First-principles data

DFT-PBEsol run on CsLiSnBr₆ [P312] finished: enthalpy of formation = -1.27 eV atom⁻¹
MACE-MPA-0 (machine-learned potential) run on BaSr₅O₆ [P6̄2m] finished: enthalpy of formation = -2.74 eV atom⁻¹
DFT-PBEsol run on KCdBiCl6 [P312] finished: enthalpy of formation = -1.32 eV atom⁻¹
MACE-MPA-0+D3(BJ) (machine-learned potential) run on Cs2NaSbSe4 [I-42m] finished: enthalpy of formation = -0.86 eV atom⁻¹